When Cd substituting for In (site 4 of 6) in In2PSb (space group Pm) (1 in 12) is calculated with r2SCAN+rVV10 (remark: doubtful), the substitution energy is 0.6 eV. We ran HSE06 on orthorhombic Cs2RbOCl (space group Cmcm, #63) and found that its calculated widest gap near the Fermi level is 2.239 eV and its calculated gap between filled and empty levels is 2.239 eV. We ran r2SCAN+D3(BJ)-ATM+SOC on monoclinic MgSbSe2I (space group C2/m, #12) (remark: doubtful: it includes the strain energy of another functional's geometry) and found that its formation energy is -0.9 eV/atom. We ran HSE06 on tetragonal LiAgAl2Se4 (space group I-4, #82) and found that its calculated widest gap near the Fermi level is 3.147 eV and its calculated gap between filled and empty levels is 3.147 eV. When a sheet of MnPt2Se6 is calculated with HSE06, the calculated widest gap near the Fermi level is 0.863 eV, the calculated gap between filled and empty levels is 0.863 eV and the largest spin moment on one atom is 3.702 μB. When a neutral vacancy on the Zr sublattice (VZr) (next to 4 Co and 3 Si) in orthorhombic Zr2CoSi (space group Pmc2_1, #26) (32-site supercell, all Δμ = 0 relative to the elemental phases) is calculated with SevenNet-l3i5 (machine-learned potential), the formation energy is 3.7 eV. When Au substituting for Pt (AuPt) (site 2 of 3) in tetragonal Pt3Al (space group P4/mbm, #127) (on 1 of 24 sublattice sites) is calculated with HSE06, the substitution energy is 0.6 eV. We ran TM on MgHgTe2 (space group P3m1) and found that its mean electron effective mass is 0.06 m_e.